Relaxed structures from a DFT study of Mg on Si's site at the perfect screw dislocation in SiC (F-43m)

They can include metastable forms and reference structures, such as a clean host or a free molecule. Learned potentials proposed many of the starting structures, and made any amorphous part.

The defect in the dipole's cell (C288MgSi287, charge +2), relaxed in r2SCAN:
576
Lattice="16.3671 -15.1168 1.5399 15.8743 15.1168 -1.5401 0 0 12.3218" pbc="T T T"
Si 23.154 7.876 -0.774
C 10.639 7.185 -0.555
C 21.357 7.282 -0.631
C 19.572 4.771 -0.456
Si 10.64 5.3 -0.506
Si 12.419 7.83 -0.455
Si 17.772 7.9 -0.451
Si 19.549 10.429 -0.476
C 14.23 4.71 -0.374
Si 16 5.365 -0.376
C 15.996 7.249 -0.412
C 12.415 9.718 -0.427
C 17.768 9.784 -0.408
Si 14.19 10.368 -0.365
Si 14.254 2.825 -0.26
C 14.17 12.254 -0.255
C 17.817 2.23 -0.228
Si 15.936 12.912 -0.229
Si 12.617 0.28 -0.022
Si 17.861 0.349 0.012
Si 31.35 0.309 0.009
C 15.881 14.798 -0.036
C 10.925 -0.393 0.058
Si 4.424 0.367 0.066
C 21.498 -0.274 0.155
Si 10.878 -2.28 0.302
C 4.373 2.247 0.299
Si 27.699 2.794 0.299
C 19.792 -2.8 0.359
C 25.9 2.13 0.365
C 9.13 -2.991 0.522
Si 21.581 -2.198 0.466
Si 6.146 2.863 0.51
Si 9.096 -4.816 0.593
C 6.141 4.75 0.593
Si 23.401 -7.25 0.74
C 23.399 -5.35 0.699
Si 24.068 5.358 0.659
C 24.066 7.237 0.711
C 7.285 -5.363 0.824
C 22.251 4.8 0.843
Si 7.936 5.33 0.83
C 7.941 7.221 0.79
Si 25.188 -4.759 0.931
Si 22.234 2.951 0.936
Si 9.736 7.816 0.942
C 25.168 -2.824 1.007
Si 20.458 7.916 0.959
C 20.46 9.8 1.015
Si 5.424 -2.136 1.137
C 8.273 -0.464 1.124
C 9.804 2.142 1.085
C 11.549 4.682 1.078
Si 13.325 5.328 1.141
Si 18.67 5.4 1.099
C 13.318 7.215 1.101
C 18.675 7.279 1.069
Si 15.095 7.865 1.13
Si 11.514 10.342 1.1
C 3.65 -2.799 1.19
Si 26.961 -2.249 1.215
C 20.481 2.262 1.212
Si 11.572 2.794 1.19
C 16.901 4.743 1.172
C 15.086 9.751 1.166
Si 16.862 10.402 1.161
C 15.157 2.196 1.319
Si 16.912 2.86 1.292
C 16.835 12.286 1.276
C 26.866 -0.367 1.439
Si 1.755 0.34 1.543
Si 9.948 0.264 1.471
Si 15.219 0.311 1.537
Si 28.672 0.287 1.533
C 13.474 -0.35 1.575
C 5.319 -0.258 1.574
C 18.768 -0.289 1.588
Si 20.493 0.388 1.592
C 15.411 -12.921 1.736
Si 17.179 -12.266 1.766
C 17.087 -2.832 1.794
Si 13.518 -2.236 1.762
Si 18.851 -2.185 1.833
C 28.602 2.166 1.786
Si 3.475 2.872 1.841
C 17.154 -10.38 1.876
Si 13.581 -9.789 1.904
Si 18.93 -9.738 1.945
C 13.567 -7.903 1.949
Si 15.346 -7.257 1.922
C 15.336 -5.369 1.892
Si 17.109 -4.724 1.901
C 11.756 -2.887 1.859
C 11.795 -10.435 1.958
C 18.924 -7.849 1.978
C 20.705 -5.324 2.045
Si 11.765 -4.77 1.958
Si 8.183 -2.25 2.008
Si 24.98 2.821 2.045
Si 9.988 -7.279 2.107
Si 20.707 -7.219 2.082
C 9.986 -5.405 2.114
C 22.511 -2.797 2.116
Si 6.999 0.441 2.109
C 7.053 2.305 2.103
C 24.998 4.713 2.12
Si 22.497 -4.714 2.186
C 23.196 2.401 2.337
Si 23.157 7.885 2.308
Si 6.378 -4.694 2.43
C 8.857 4.692 2.442
Si 21.354 5.409 2.449
C 26.104 -5.42 2.484
C 6.387 -2.795 2.531
Mg 23.092 0.361 2.456
Si 8.858 2.799 2.505
C 10.635 7.199 2.527
C 21.361 7.282 2.459
Si 24.338 -2.294 2.632
C 19.573 4.775 2.625
Si 10.642 5.309 2.575
Si 12.416 7.836 2.624
Si 17.771 7.897 2.63
Si 19.548 10.422 2.606
C 27.867 -2.884 2.741
Si 19.565 2.902 2.745
C 14.226 4.705 2.707
Si 15.998 5.362 2.705
C 15.994 7.246 2.668
C 12.408 9.725 2.652
C 17.766 9.78 2.672
Si 14.186 10.372 2.715
Si 2.729 -2.175 2.798
Si 29.638 -2.233 2.84
C 12.478 2.159 2.795
Si 14.246 2.818 2.822
C 14.161 12.259 2.825
C 17.816 2.231 2.851
Si 15.93 12.914 2.853
C 29.597 -0.346 3.025
C 15.868 14.8 3.049
C 10.733 -0.377 3.144
C 2.631 -0.293 3.05
C 16.127 -0.321 3.109
Si 12.532 0.279 3.062
Si 17.86 0.347 3.084
Si 26.096 0.258 3.115
Si 31.352 0.31 3.071
Si 4.367 0.358 3.138
C 21.315 -0.323 3.204
C 18.076 -12.891 3.285
Si 14.508 -12.296 3.308
C 14.421 -2.864 3.319
Si 16.18 -2.21 3.298
C 14.477 -10.411 3.421
Si 16.255 -9.763 3.425
Si 14.439 -4.75 3.424
C 19.753 -2.83 3.435
Si 10.835 -2.252 3.382
C 4.371 2.248 3.38
Si 27.706 2.803 3.386
C 19.826 -10.361 3.493
Si 10.904 -9.792 3.545
C 16.242 -7.876 3.464
Si 12.674 -7.278 3.507
Si 18.02 -7.235 3.501
C 12.668 -5.397 3.484
C 18.008 -5.349 3.468
Si 19.783 -4.714 3.54
Si 21.514 -2.166 3.518
C 24.549 -0.593 3.463
C 25.931 2.147 3.466
Si 21.605 -9.736 3.639
C 10.895 -7.916 3.6
C 9.047 -2.82 3.599
Si 6.136 2.918 3.601
C 21.604 -7.854 3.654
Si 9.066 -4.74 3.671
C 6.137 4.778 3.681
Si 24.065 5.347 3.725
Si 23.396 -7.266 3.817
C 23.402 -5.381 3.779
C 24.063 7.23 3.789
C 7.28 -5.345 3.907
Si 22.254 2.891 3.93
C 22.259 4.764 3.941
Si 7.939 5.335 3.913
C 7.942 7.223 3.875
Si 25.219 -4.864 4.018
Si 9.74 7.809 4.047
Si 20.456 7.908 4.043
C 25.255 -3.054 4.111
C 20.453 9.789 4.1
Si 5.425 -2.159 4.215
C 9.785 2.114 4.188
C 11.543 4.672 4.159
Si 13.322 5.324 4.221
Si 18.67 5.396 4.178
C 13.316 7.213 4.179
C 18.672 7.275 4.152
Si 15.094 7.864 4.209
C 15.087 9.751 4.244
Si 11.517 10.332 4.194
Si 16.864 10.403 4.24
C 3.65 -2.81 4.27
Si 26.995 -2.285 4.303
C 20.473 2.264 4.279
Si 11.562 2.779 4.278
C 16.901 4.742 4.253
C 15.157 2.195 4.398
Si 16.912 2.859 4.37
C 16.839 12.289 4.353
C 27.07 -0.385 4.546
C 13.473 -0.354 4.624
C 5.261 -0.294 4.631
Si 1.753 0.34 4.634
Si 15.216 0.309 4.601
Si 28.758 0.284 4.624
Si 6.981 0.414 4.625
Si 20.439 0.391 4.578
C 18.735 -0.292 4.696
Si 9.902 0.239 4.73
C 15.411 -12.921 4.813
Si 17.179 -12.267 4.844
Si 13.514 -2.24 4.831
C 11.752 -2.895 4.916
C 17.081 -2.835 4.881
Si 18.843 -2.187 4.908
C 28.624 2.168 4.866
Si 3.475 2.873 4.925
C 11.802 -10.429 5.043
C 17.153 -10.381 4.956
Si 13.582 -9.785 4.987
Si 18.929 -9.74 5.025
C 13.569 -7.901 5.032
Si 15.346 -7.256 5.004
C 15.335 -5.369 4.975
Si 11.762 -4.776 5.026
Si 17.107 -4.725 4.982
C 18.921 -7.854 5.058
C 20.696 -5.339 5.12
C 24.432 -0.534 5.1
Si 24.989 2.796 5.088
Si 9.985 -7.284 5.167
Si 20.703 -7.228 5.16
C 9.982 -5.408 5.163
Si 22.484 -4.735 5.249
C 22.484 -2.842 5.16
C 7.042 2.236 5.162
C 24.968 4.684 5.199
Si 8.176 -2.302 5.266
C 23.156 2.233 5.429
Si 23.154 7.869 5.387
Si 6.368 -4.709 5.519
Si 24.298 -2.355 5.504
Si 22.956 0.422 5.472
C 8.848 4.684 5.522
Si 21.356 5.391 5.523
C 21.361 7.266 5.541
C 26.109 -5.433 5.606
C 6.369 -2.824 5.634
C 8.267 -0.473 5.612
Si 8.837 2.791 5.584
C 10.641 7.179 5.612
C 19.573 4.769 5.707
Si 10.641 5.297 5.658
C 15.995 7.249 5.749
Si 12.42 7.827 5.707
Si 17.772 7.9 5.71
C 12.418 9.714 5.735
Si 19.549 10.428 5.686
C 27.871 -2.897 5.848
Si 19.567 2.897 5.812
C 14.23 4.71 5.787
Si 15.999 5.365 5.785
C 17.767 9.784 5.753
Si 14.192 10.366 5.796
Si 2.734 -2.168 5.877
Si 29.639 -2.239 5.934
C 12.497 2.163 5.877
C 17.815 2.231 5.935
Si 14.253 2.825 5.902
C 14.173 12.252 5.906
Si 15.938 12.912 5.933
Si 26.048 0.242 6.016
C 29.604 -0.352 6.142
C 2.661 -0.285 6.135
Si 12.617 0.279 6.141
C 15.883 14.798 6.128
C 10.925 -0.394 6.221
C 16.104 -0.319 6.198
C 21.471 -0.286 6.249
Si 17.843 0.348 6.171
Si 31.353 0.309 6.172
Si 4.424 0.367 6.227
C 18.074 -12.891 6.367
Si 14.517 -12.291 6.389
C 14.409 -2.862 6.401
Si 16.171 -2.208 6.38
C 14.483 -10.407 6.502
Si 16.259 -9.759 6.505
C 16.246 -7.873 6.544
C 18.016 -5.34 6.548
Si 14.432 -4.749 6.504
C 19.783 -2.807 6.513
Si 10.877 -2.282 6.464
C 25.897 2.115 6.521
C 4.374 2.247 6.46
Si 27.698 2.786 6.452
C 19.827 -10.358 6.575
Si 10.891 -9.802 6.621
Si 12.666 -7.28 6.587
Si 18.024 -7.231 6.581
C 12.656 -5.395 6.565
Si 19.795 -4.706 6.616
Si 21.564 -2.187 6.589
Si 21.606 -9.727 6.729
C 10.879 -7.915 6.681
C 21.607 -7.843 6.739
C 9.129 -2.993 6.684
Si 6.147 2.864 6.671
Si 9.095 -4.819 6.755
C 6.142 4.751 6.755
Si 24.067 5.337 6.807
Si 23.401 -7.253 6.9
C 23.399 -5.354 6.858
C 24.063 7.22 6.872
C 7.284 -5.367 6.987
Si 22.235 2.878 7.041
C 22.267 4.741 7.017
Si 7.936 5.331 6.991
C 7.942 7.223 6.952
Si 25.19 -4.77 7.09
Si 9.737 7.817 7.106
Si 20.459 7.911 7.118
C 25.168 -2.835 7.168
C 9.804 2.141 7.247
C 11.55 4.68 7.241
C 18.674 7.277 7.231
C 20.459 9.797 7.177
Si 5.424 -2.137 7.298
C 8.273 -0.465 7.286
C 16.901 4.743 7.335
Si 13.325 5.327 7.303
Si 18.67 5.397 7.255
C 13.319 7.214 7.263
Si 15.095 7.865 7.291
C 15.087 9.75 7.327
Si 11.519 10.338 7.26
Si 16.863 10.402 7.322
C 3.65 -2.799 7.352
Si 26.962 -2.259 7.377
C 20.481 2.258 7.361
Si 11.572 2.793 7.353
C 16.836 12.286 7.437
C 15.158 2.197 7.483
Si 16.913 2.861 7.45
C 26.856 -0.376 7.609
Si 9.948 0.264 7.634
C 13.473 -0.351 7.742
C 5.32 -0.258 7.735
C 18.787 -0.288 7.749
Si 1.756 0.341 7.705
Si 15.217 0.312 7.703
Si 28.672 0.281 7.692
Si 20.504 0.401 7.658
C 15.412 -12.921 7.897
Si 17.18 -12.265 7.927
Si 13.518 -2.237 7.925
C 28.601 2.163 7.945
C 17.155 -10.379 8.037
C 11.756 -2.89 8.021
C 17.091 -2.83 7.956
Si 18.854 -2.182 7.983
Si 3.476 2.874 8.002
C 11.791 -10.443 8.118
Si 13.579 -9.791 8.064
Si 18.931 -9.737 8.106
C 13.565 -7.905 8.11
C 18.925 -7.847 8.139
Si 15.346 -7.257 8.083
C 15.336 -5.369 8.053
Si 11.763 -4.774 8.119
Si 17.11 -4.722 8.06
Si 20.707 -7.218 8.242
C 20.705 -5.321 8.204
Si 8.182 -2.251 8.17
Si 25.018 2.791 8.176
Si 9.984 -7.288 8.265
C 9.984 -5.412 8.275
Si 22.496 -4.719 8.339
C 22.503 -2.794 8.266
Si 6.999 0.441 8.27
C 7.053 2.306 8.264
C 24.977 4.676 8.279
C 23.187 2.227 8.504
Si 23.157 7.879 8.464
C 26.106 -5.416 8.647
Si 6.377 -4.696 8.59
C 8.857 4.694 8.603
Si 21.354 5.397 8.595
C 21.363 7.271 8.615
C 6.387 -2.797 8.692
Si 24.302 -2.298 8.744
Si 8.858 2.8 8.666
Si 10.642 5.311 8.736
C 10.635 7.202 8.689
C 19.576 4.77 8.784
C 15.994 7.246 8.83
Si 12.418 7.835 8.786
Si 17.771 7.897 8.79
C 12.41 9.724 8.814
C 17.766 9.78 8.833
Si 19.547 10.423 8.765
C 27.873 -2.889 8.903
Si 19.565 2.901 8.894
C 14.226 4.705 8.869
Si 15.997 5.362 8.866
Si 14.188 10.371 8.877
Si 2.729 -2.173 8.959
Si 29.643 -2.237 9.001
Si 23.036 0.513 9.031
C 12.479 2.159 8.957
C 17.823 2.231 9.013
Si 14.246 2.819 8.984
C 14.163 12.259 8.986
Si 15.932 12.914 9.014
C 2.632 -0.292 9.212
C 29.593 -0.349 9.187
Si 12.531 0.279 9.225
Si 31.352 0.31 9.233
Si 17.88 0.351 9.239
C 15.868 14.8 9.21
C 10.732 -0.377 9.306
C 16.144 -0.319 9.274
C 21.431 -0.26 9.314
Si 26.109 0.28 9.266
Si 4.368 0.359 9.299
C 18.077 -12.89 9.446
Si 14.509 -12.297 9.467
C 14.426 -2.864 9.481
Si 10.835 -2.252 9.544
Si 16.187 -2.208 9.461
C 4.372 2.249 9.541
Si 27.716 2.806 9.546
C 14.477 -10.411 9.582
Si 16.257 -9.761 9.585
C 16.244 -7.873 9.624
C 12.666 -5.4 9.645
C 18.016 -5.338 9.628
Si 14.44 -4.751 9.585
C 19.774 -2.802 9.595
C 24.431 -0.468 9.604
C 25.932 2.149 9.624
C 19.827 -10.358 9.654
Si 10.899 -9.807 9.702
Si 12.671 -7.284 9.667
Si 18.024 -7.23 9.662
Si 19.794 -4.706 9.7
Si 21.543 -2.187 9.689
Si 21.607 -9.733 9.8
C 10.887 -7.929 9.761
C 21.607 -7.848 9.815
Si 9.065 -4.743 9.831
C 9.047 -2.822 9.76
Si 6.136 2.919 9.761
C 6.138 4.781 9.842
C 23.404 -5.367 9.938
Si 24.073 5.35 9.886
C 24.064 7.228 9.947
Si 23.399 -7.259 9.978
C 7.942 7.229 10.034
C 7.28 -5.35 10.066
C 22.266 4.768 10.091
Si 7.94 5.339 10.073
Si 25.218 -4.833 10.166
C 25.244 -2.991 10.241
Si 22.215 2.929 10.16
Si 9.736 7.822 10.202
Si 20.454 7.911 10.196
C 9.785 2.115 10.349
C 11.544 4.673 10.32
Si 18.669 5.395 10.337
C 13.317 7.213 10.341
C 18.673 7.273 10.31
C 20.453 9.791 10.257
C 3.65 -2.809 10.43
Si 5.425 -2.158 10.376
C 20.475 2.272 10.449
Si 11.562 2.78 10.439
C 16.901 4.741 10.413
Si 13.322 5.325 10.383
Si 15.094 7.865 10.371
C 15.087 9.751 10.405
Si 11.517 10.338 10.353
Si 16.864 10.403 10.401
Si 27.006 -2.285 10.458
Si 16.915 2.859 10.531
C 16.839 12.289 10.514
C 15.16 2.196 10.558
C 27.041 -0.388 10.695
C 13.478 -0.353 10.784
C 5.261 -0.293 10.792
C 18.793 -0.289 10.85
Si 1.753 0.34 10.794
Si 15.222 0.31 10.761
Si 28.751 0.283 10.781
Si 6.981 0.415 10.786
Si 20.488 0.421 10.757
Si 9.901 0.24 10.891
C 15.41 -12.921 10.974
Si 17.18 -12.267 11.005
C 17.096 -2.827 11.042
Si 13.516 -2.239 10.992
C 28.621 2.166 11.028
C 17.154 -10.38 11.117
Si 13.584 -9.784 11.147
C 15.339 -5.366 11.136
Si 17.114 -4.72 11.145
C 11.753 -2.894 11.077
Si 18.861 -2.185 11.079
Si 3.475 2.873 11.085
C 11.8 -10.43 11.204
Si 18.931 -9.738 11.186
C 13.569 -7.9 11.193
C 18.923 -7.85 11.219
Si 15.348 -7.254 11.165
Si 11.763 -4.776 11.187
Si 9.986 -7.285 11.327
Si 20.705 -7.225 11.322
C 9.983 -5.409 11.323
C 20.699 -5.331 11.282
C 22.486 -2.829 11.327
C 24.391 -0.496 11.29
C 7.042 2.237 11.322
Si 25.005 2.826 11.264
Si 22.486 -4.734 11.415
Si 8.176 -2.301 11.426
C 24.973 4.7 11.362
C 23.162 2.281 11.608
Si 6.367 -4.708 11.678
Si 24.295 -2.334 11.67
Si 8.837 2.792 11.744
C 8.848 4.686 11.682
Si 21.344 5.417 11.688
C 26.102 -5.409 11.755
C 6.369 -2.823 11.793
C 8.266 -0.473 11.772
Si 23.018 0.504 11.888
C 27.87 -2.892 12.004
Si 2.734 -2.168 12.038
C 12.497 2.163 12.036
Si 19.564 2.9 12.001
Si 29.64 -2.238 12.093
Si 26.064 0.272 12.192
C 29.596 -0.351 12.298
C 2.661 -0.285 12.295
C 16.118 -0.318 12.349
C 18.074 -12.89 12.527
Si 16.176 -2.206 12.541
Si 14.517 -12.291 12.551
C 14.413 -2.859 12.56
C 14.483 -10.407 12.662
C 19.827 -10.358 12.736
Si 16.26 -9.759 12.666
C 16.247 -7.872 12.705
Si 12.669 -7.276 12.748
Si 18.026 -7.23 12.743
C 12.659 -5.392 12.726
C 18.02 -5.337 12.71
Si 14.435 -4.747 12.665
Si 10.898 -9.792 12.786
C 10.882 -7.909 12.842
Si 19.799 -4.705 12.784
Si 21.606 -9.726 12.89
C 21.607 -7.842 12.899
